{"formula": "Co2MoTi3Si3", "sg": "Amm2", "xc": "r²SCAN+rVV10", "mean density of states in a window of roughly ±0.2 eV centred on EF [states/eV per atom]": 0.538}
{"formula": "RhMnHf2", "sg": "P4/mmm", "xc": "r²SCAN", "mean density of states in a window of roughly ±0.2 eV centred on EF [states/eV per atom]": 0.223, "shear modulus (VRH average) [GPa]": 87.26, "isotropic Young's modulus in the Voigt–Reuss–Hill (VRH) scheme [GPa]": 226.9, "elastic stiffness constant C11 [GPa]": 342.4, "elastic stiffness constant C12 [GPa]": 111.3, "elastic stiffness constant C13 [GPa]": 110.9}
{"formula": "Sn2AgSb", "sg": "R-3m", "case": "(11-20) slab, 4.2 Å film", "xc": "SCAN+rVV10", "mean density of states in a window of roughly ±0.2 eV centred on EF [states/eV per atom]": 0.466}
{"formula": "Ni3Mn", "sg": "R-3m", "case": "(0001) slab, 16.2 Å film", "xc": "GGA-PBEsol", "mean density of states in a window of roughly ±0.2 eV centred on EF [states/eV per atom]": 1.316, "spin polarization around the Fermi energy [%]": -4.46, "maximum spin magnetic moment on a single atom [μB]": 3.403}